Within r²SCAN+rVV10, Be3CrO5H (#164) is found to have a formation energy per atom of -2.56 eV per atom.

Within HSE06+D3, HfSnSe2S (Pnma) is found to have a V/N of 24.1 A^3/atom.

Be3BrF5 (P1) was studied in HSE06, where its calculated energy band gap equals 7.12 eV.

Within r2SCAN, Hf3Ta2Si3B (P63/mcm) is found to have a magnetic moment per atom of 0.00 μB per atom.

2H-silicon carbide (#186) was studied in r2SCAN, where its mass density equals 3.22 g/cc, its decomposition energy ΔEd (compound minus competing phases) equals -295 meV/atom and its cohesive energy equals 6.44 eV per atom. In experiments on it, the density is 3.2 g/cm³ (2H wurtzite, single crystal, X-ray density, X-ray diffraction). In experiments on SiC (phase not stated), the cohesive energy is 283 kcal/mol (heat of vaporization).

RbV2HS2 (#123) (transition: Néel) was studied in r²SCAN linear response, Monte Carlo, where its Néel temperature from linear-response theory equals 804 K.

Within r2SCAN, Sr8RuSi (P4/nmm) is found to have a formation energy per atom of -0.18 eV per atom.

Within r2SCAN, lutetium monogermanide (#62) is found to have a B0 of 92 GPa.

Within r2SCAN, ordered Mg2.5Cd0.5Bi2 (#156) is found to have a mass density of 6.33 g/cc, a decomposition energy ΔEd (compound minus competing phases) of 13 meV/atom, a cohesive energy of 2.13 eV per atom and a density of states at the Fermi energy of 0.03 per eV per atom.

Rb2Ni3S4 (#69) was studied in PBE, where its magnetic moment per atom equals 0.00 μB per atom.

Within r2SCAN, CdSeO3 (R3c) is found to have a formation energy per atom of -1.05 eV per atom. In experiments on CdSeO3 (phase not stated), the formation enthalpy is -137.5 kcal/mol (298 K).

Sr2NBr (R-3m) was studied in r²SCAN+rVV10, where its mass density equals 4.63 g/cc, its decomposition energy ΔEd (compound minus competing phases) equals -117 meV/atom and its cohesive energy equals 4.11 eV per atom.

Sc3Ni2CuGa3 (#189) was studied in r2SCAN, where its formation energy per atom equals -0.63 eV per atom.

Within r2SCAN, CaLaNi10 (#71) is found to have a mass density of 7.75 g/cc, a decomposition energy ΔEd (compound minus competing phases) of -1 meV/atom, a cohesive energy of 4.54 eV per atom and a density of states at the Fermi energy of 0.73 per eV per atom.

Within r²SCAN+rVV10, chromium(II) fluoride (#136) is found to have a mass density of 3.69 g/cc, a decomposition energy ΔEd (compound minus competing phases) of 126 meV/atom and a cohesive energy of 4.50 eV per atom. As measured, CrF2 (P21/c) has a cohesive energy of 4.75 eV per atom (heats of formation). As measured, CrF2 (monoclinic, P21/c) has a density of 3.79 g/cm³.

Ti10Mo3Al7 (R-3m) was studied in PBE, where its B0 equals 133 GPa.